DFT results

Crystal & Symmetry & Case & Theory & Remark & Result & experiment \\
\hline
cubic scandium nitride & - & uniaxial [110] strain of +2.4%, laterally clamped & DFT (PBEsol) & - & lowest optical-branch frequency at the BZ center (negative for an imaginary mode) 260.5 cm⁻¹ & - \\
W$_2$CsS$_6$ & Fd$\bar{3}$m, no. 227 & - & PET-OMAD-S (machine-learned potential) & - & lowest optical-branch frequency at the BZ center (negative for an imaginary mode) -155.9 cm⁻¹ & - \\
ScAgO$_2$ & I4$_1$/amd, no. 141 & - & DFT (PBEsol) & - & lowest optical-branch frequency at the BZ center (negative for an imaginary mode) -29.30 cm⁻¹; average high-frequency dielectric constant 6.652; long-wavelength refractive index n$_∞$ averaged over polarisation directions 2.579 & - \\
w-BN & P63mc & -0.8% biaxial strain in the (10-10) plane & DFT (PBEsol) & - & lowest optical-branch frequency at the BZ center (negative for an imaginary mode) 468.4 cm⁻¹; average high-frequency dielectric constant 4.628 & unstrained BN (zincblende, F-43m): electronic permittivity 4.46 (300 K) \\
AlMgSe$_2$I & P2/m, no. 10 & +3.6% [001]/[010] shear strain & DFT (PBEsol) & - & lowest optical-branch frequency at the BZ center (negative for an imaginary mode) 38.43 cm⁻¹; average high-frequency dielectric constant 6.644; long-wavelength refractive index n$_∞$ averaged over polarisation directions 2.578 & - \\
orthorhombic dicalcium silicide & Pnma, no. 62 & uniaxial [010] strain of -3%, laterally clamped & SevenNet-0+D3(BJ) (machine-learned potential) & - & lowest optical-branch frequency at the BZ center (negative for an imaginary mode) 88.53 cm⁻¹ & - \\
TiAgAl2 & P4/mmm & at 6 GPa & r2SCAN meta-GGA & - & lowest optical-branch frequency at the BZ center (negative for an imaginary mode) 164.9 cm⁻¹ & - \\
2H-AgInO2 & P63/mmc & -1% biaxial strain in the (0001) plane & PET-OMAD-S+D3(BJ) (machine-learned potential) & - & lowest optical-branch frequency at the BZ center (negative for an imaginary mode) 23.18 cm⁻¹ & - \\
Al$_2$InYN$_4$ & P4/mmm, no. 123 & - & PET-OMat-S+D3(BJ) (machine-learned potential) & - & lowest optical-branch frequency at the BZ center (negative for an imaginary mode) -235.6 cm⁻¹ & - \\
TiHfSnPbO$_6$ & F$\bar{4}$3m, no. 216 & - & MACE-MPA-0 (machine-learned potential) & - & lowest optical-branch frequency at the BZ center (negative for an imaginary mode) -168.0 cm⁻¹ & - \\
rutile TiO2 & P42/mnm & +0.75% biaxial strain in the (001) plane & DFT (PBEsol) & doubtful & lowest optical-branch frequency at the BZ center (negative for an imaginary mode) 25.57 cm⁻¹ & - \\
Ni$_9$PtFeMn & P4mm, no. 99 & - & MACE-MPA-0 (machine-learned potential) & - & lowest optical-branch frequency at the BZ center (negative for an imaginary mode) 89.92 cm⁻¹ & - \\
Al$_2$YN$_3$ & P3m1, no. 156 & - & CHGNet 0.3.0+D3(BJ) (machine-learned potential) & - & lowest optical-branch frequency at the BZ center (negative for an imaginary mode) 69.92 cm⁻¹ & - \\
ordered Sc$_{0.5}$In$_{0.5}$N & R$\bar{3}$m, no. 166 & - & rev-vdW-DF2 & - & lowest optical-branch frequency at the BZ center (negative for an imaginary mode) 127.0 cm⁻¹ & - \\
L12 Pt3Ag & Pm-3m & +1% biaxial strain in the (110) plane & DFT (PBEsol) & - & lowest optical-branch frequency at the BZ center (negative for an imaginary mode) 120.4 cm⁻¹ & - \\
ordered Cd$_{0.8}$Hg$_{0.2}$S & Imm2, no. 44 & (001) in-plane biaxial strain of +1% & Stillinger-Weber (force field) & - & lowest optical-branch frequency at the BZ center (negative for an imaginary mode) 66.14 cm⁻¹ & - \\